crystal, symmetry, case, theory, remark, enthalpy of formation [eV per atom], observed
ZnCdS2, "P-6m2, hexagonal", -, DFT-PBEsol, -, -0.52, -
ThPdSn, F-43m, -, SevenNet-l3i5 (machine-learned potential), -, -0.87, -
TmGdMnB2, Pnma, -, PBE+U, -, -0.06, -
gallium(III) arsenide (GaAs), "P63/mmc, hexagonal", -, LAK, -, 0.11, "GaAs (cubic, F-43m): formation enthalpy -72 kJ/mol"
BiCuO2, "R-3m, rhombohedral", -, DFT (LDA), -, -0.78, -
InGa2ScN4, P-42m, -, DFT (LDA), -, -0.89, -
InBiSb2Te6, -, 2D form, DFT-PBEsol, -, -0.14, -
Na3RbO2, "P6/mmm, hexagonal", -, DFT (LDA), doubtful: it includes the strain energy of another functional's geometry, -1.08, -
Hf2SrBaS6, "P-6m2, hexagonal", -, DFT-PBE, -, -1.75, -
Cd3ZnS2Se2, "P3m1, trigonal", -, DFT (r2SCAN), doubtful: it includes the strain energy of another functional's geometry, -0.80, -
Rb2Bi2Mn2O7, P-3m1, -, PBE+U, -, -1.71, -
ScYN2, "P4/mmm, tetragonal", -, DFT-PBEsol, -, -1.90, -
PtIr3SiGe3, Pm, -, SevenNet-l3i5 (machine-learned potential), -, -0.45, -
PbGe4, "I-4m2, tetragonal", -, MACE-MPA-0 (machine-learned potential), -, 0.14, -
Al3S4, Fd-3m, -, LAK, doubtful: it includes the strain energy of another functional's geometry, -1.03, -
TaNb2VO10, Pm, -, DFT-PBE, doubtful: it includes the strain energy of another functional's geometry, -2.57, -
ZrHfN2, "P-6m2, hexagonal", -, DFT-PBE, -, -1.72, -
Li2ScYS4, C2/m, -, MS2, -, -2.00, -
Ti3HfC4, "P-43m, cubic", -, PET-OMAD-S (machine-learned potential), -, -0.13, -
VSi3C4, P3m1, -, vdW-DF2, doubtful: it includes the strain energy of another functional's geometry, -0.12, -
Zr2Se3S, -, 2D form, PW91, doubtful: it includes the strain energy of another functional's geometry, -1.42, -
PdReS4, Imma, -, DFT-PBE, doubtful: it includes the strain energy of another functional's geometry, -0.16, -
SnCdS2, "P4mm, tetragonal", -, rev-vdW-DF2, -, -0.37, -
Ga2Ag2SSe3, "P3m1, trigonal", -, PBE+D4, doubtful: it includes the strain energy of another functional's geometry, -0.09, -
Hf2TiWN4, P2/m, -, DFT-PBE, -, -1.29, -
ScGeSbTe4, "I-4m2, tetragonal", -, PET-OMAD-S (machine-learned potential), -, -0.39, -
InGaAl2O6, Cm, -, SevenNet-l3i5 (machine-learned potential), -, -2.31, -
Zr2GeSiS2, "P-4m2, tetragonal", -, LAK, -, -1.25, -
TlInCs2H6, "Fm-3m, cubic", -, DFT (r2SCAN), doubtful: it includes the strain energy of another functional's geometry, -0.08, -
InZnNiAs, "P3m1, trigonal", -, DFT (r2SCAN), doubtful: it includes the strain energy of another functional's geometry, -0.14, -
In2Li2RbCs3Cl12, "R3m, rhombohedral", -, DFT (LDA), doubtful: it includes the strain energy of another functional's geometry, -1.86, -
Sn2AgAu, "P3m1, trigonal", -, PET-OMat-S (machine-learned potential), -, -0.10, -